Simulation summary

compound, system, theory, remark, result
clean TiN(100), "F atom (bonded to Ti of the surface; one of 3 alike) of reacted SF4 (split into FS (on Ti) and 3 × F (on Ti)), coverage = 0.86/nm2", r2SCAN ΔSCF on r2SCAN+rVV10 geometries, "its lab check passed, but had no case like this; other products may be lower", BE(F 1s) relative to the Fermi edge with single-line experimental calibration 683.88 eV
simulation model 2 of a non-crystalline SiO2 layer over non-crystalline InGaZnO4, "added F atom (bonded to 1 Ga at 2.12 Å, 1 Zn at 2.14 Å and 1 In at 2.20 Å; 3.5 Å into the amorphous InGaZnO4 from the interface) at an O vacancy with added F (charge +1; 3.5 Å into the amorphous InGaZnO4 from the interface) in a stack", PBEsol ΔSCF on HSE06 geometries, atoms' shifts narrowly missed their lab check; one small model of the interface, F 1s BE vs. amorphous InGaZnO4 VBM (calibrated to one measured line) 684.32 eV
"bare cubic TaN(100), distorted", "F atom (bonded to C; one of 3 alike) of intact adsorbed CF3COOH, coverage 0.65 per nm²", RPBE ΔSCF on r2SCAN+rVV10 geometries, "its lab check passed, but had no case like this; the thin slab distorts; the surface is metastable, as it has a lower form; the slab is probably too thin, so it may be 0.4 eV off", BE(F 1s) relative to the Fermi edge with single-line experimental calibration 688.00 eV
"AlN(0001), with NH2 on three in four of the top Al atoms and NH3 on the rest", "F atom (in HF; bonded to H; accepting 2 H bonds from N, donating an H bond to N) of reacted ClF3 (split into ClF2 (with no bond to the surface) and F (on H)), coverage 1.00 per nm²", HSE06 ΔSCF on r2SCAN+rVV10 geometries, "its lab check passed, but had no case like this; the slab has an unscreened polarization field; the slab's own field lowers the top's lines by roughly 0.55 eV against the substrate's; other products may be lower", "F 1s binding energy (referenced to the vacuum level of the adsorbate-free surface, calibrated to one measured line) 687.34 eV"
clean GaN(10-10), "F atom (bonded to Ga of the surface; F-surface Ga 1.74 Å) of reacted NF3 (split into N2 (with N from the slab, on Ga) and 3 × F (on Ga)), coverage = 1.01/nm2", r2SCAN ΔSCF on r2SCAN+rVV10 geometries, "its lab check passed, but had no case like this; other products may be lower", "F 1s binding energy (referenced to the vacuum level of the adsorbate-free surface, calibrated to one measured line) 689.04 eV"
interface model of monoclinic HfO2(001) on a-SiO2, added F atom (bonded to 2 Hf at 2.06 to 2.08 Å with an angle of 149°; 0.8 Å into the monoclinic HfO2 from the interface) at an O vacancy with added 2 F (charge -2; 0.2 Å into the amorphous SiO2 from the interface) in a stack, PBEsol ΔSCF on HSE06 geometries, atoms' shifts narrowly missed their lab check; one small model of the interface; atoms move off their sites, "core-level F 1s binding energy (from the valence band maximum of monoclinic HfO2, calibrated to one measured line) 682.71 eV"
"HfO2(001) (monoclinic, clean surface)", "F atom (bonded to 2 Hf of the surface) of reacted MoF6 (split into F4Mo (on Hf and O) and 2 × F (on Hf)), coverage = 0.95/nm2", r2SCAN ΔSCF on r2SCAN+rVV10 geometries, "its lab check passed, but had no case like this; the surface is metastable, as it has a lower form; other products may be lower", "F 1s binding energy (referenced to the vacuum level of the adsorbate-free surface, calibrated to one measured line) 690.24 eV"
"Si(100)-(2×1), with one F on each dimer atom", "surface F atom (bonded to Si, and to Zr of the adsorbate; level with the adsorbate-free surface's top heavy atom; one of 2 alike) beside intact adsorbed ZrCl4, coverage 0.85 per nm²", r2SCAN ΔSCF on r2SCAN+rVV10 geometries, "its lab check passed, but had no case like this; at best metastable, as a reacted form is lower", "F 1s binding energy (referenced to the vacuum level of the adsorbate-free surface, calibrated to one measured line) 692.05 eV"
amorphous SiO2/monolayer MoS2 stack, added F atom (bonded to 3 Mo at 2.20 Å; 1.9 Å into the monolayer MoS2 from the interface) at an S vacancy with added 2 F (charge 0; 0.8 Å into the monolayer MoS2 from the interface) in a stack, HSE06 ΔSCF on HSE06+D3(BJ) geometries, atoms' shifts narrowly missed their lab check; one small model of the interface, F 1s BE with respect to the VBM of monolayer MoS2 (calibrated to one measured peak) 684.55 eV
pristine hexagonal La2O3(0001), "F atom (bonded to 3 La of the surface) of reacted SF6 (split into F4S (on La) and 2 × F (on La)), coverage = 0.83/nm2", HSE06 ΔSCF on r2SCAN+rVV10 geometries, "its lab check passed, but had no case like this; other products may be lower; a little less sure, as it converged slowly", "F 1s binding energy (referenced to the vacuum level of the adsorbate-free surface, calibrated to one measured line) 688.07 eV"
bare Ti(0001) slab, "F atom (bonded to 3 Ti of the surface; one of 2 alike) of reacted hexafluoroacetylacetone (enol) (split into C5HF4O2 (on Ti), 2 × F (on Ti) and H (on Ti)), coverage = 0.84/nm2", PBEsol ΔSCF on r2SCAN+rVV10 geometries, "its lab check passed, but had no case like this; other products may be lower", BE(F 1s) relative to the Fermi edge with single-line experimental calibration 685.85 eV
OH-terminated anatase TiO2(001) (4.7 terminal OH nm⁻²), "F atom (bonded to Ti of the surface; one of 2 alike) of reacted NF3 (split into NO (with O from the slab, with no bond to the surface) and 3 × F (on Ti)), coverage = 0.78/nm2", HSE06 ΔSCF on r2SCAN+rVV10 geometries, "its lab check passed, but had no case like this; the real surface's full reconstruction is left out; other products may be lower", "F 1s binding energy (referenced to the vacuum level of the adsorbate-free surface, calibrated to one measured line) 690.03 eV"